Calculated properties

GaAlSb₂ (P4̄m2), As_Ga, ordered alloy
functional: DD-RSH-CAM
nearest-neighbour As–Sb distance, charge state +2: 2.68 Å
off-centre displacement of the As atom at charge +2: 0.01 Å
nearest-neighbour As–Sb distance, charge state +1: 2.72 Å
off-centre displacement of the As atom at charge +1: 0.01 Å
nearest-neighbour As–Sb distance, charge state 0: 2.75 Å
off-centre displacement of the As atom at charge 0: 0.04 Å